Simulation summary

crystal, symmetry, method, out-of-plane (c-axis) ρλ product [10⁻¹⁶ Ω m²]
LaCoNiB2, "I-4m2, tetragonal", r²SCAN, 10.57